{"formula": "Cu2SnGaP4", "sg": "I-4", "xc": "BEEF-vdW", "computed energy gap [eV]": 0.00}
{"formula": "Sr6As3I2Cl", "sg": "C2/m", "xc": "GGA-PBEsol", "bulk modulus [GPa]": 30}
{"formula": "Ge3Pb5", "sg": "R3m", "xc": "GGA-PBEsol", "E_form [eV atom⁻¹]": 0.33}
{"formula": "VW", "sg": "R-3m", "case": "4/4 SL", "xc": "HSE", "average DOS within approximately ±0.4 eV of the Fermi level [states/eV per atom]": 0.685}
{"formula": "ordered Rb0.5K0.5Ba0.5Sr0.5I3", "sg": "R3", "xc": "r2SCAN+D4", "harmonic mean of the directional hole effective masses [m0]": 1.118}
{"formula": "HfNbWAl9", "sg": "Fmm2", "xc": "r²SCAN", "remark": "doubtful", "ρ(300 K) [μΩ cm]": 39.4}
{"formula": "Sr3Al2As4", "sg": "C2/c", "xc": "MACE-MPA-0 (machine-learned potential)", "cell volume per atom [Å³/atom]": 27.2}
{"formula": "CaMg5As4", "sg": "P-3m1", "xc": "r²SCAN", "harmonic mean of the directional hole effective masses [m0]": 0.269, "Voigt–Reuss–Hill shear modulus [GPa]": 31.97, "Hill-averaged Young's modulus [GPa]": 80.87, "elastic stiffness constant C11 [GPa]": 109.2, "elastic stiffness constant C12 [GPa]": 45.98}
{"formula": "AgSbTe", "sg": "C2/c", "xc": "GGA-PBEsol", "E_form [eV atom⁻¹]": -0.01}
{"formula": "NaLaSn2O6", "sg": "R3", "xc": "SCAN+rVV10", "cell volume per atom [Å³/atom]": 12.7}
{"formula": "ScInS2", "sg": "P63/mmc", "xc": "HSE", "frequency of the lowest Γ-point optical mode (negative values denote imaginary frequencies) [cm-1]": 31.32}
{"formula": "WHfSi2", "sg": "P21/m", "xc": "r2SCAN+SOC", "cell volume per atom [Å³/atom]": 15.5}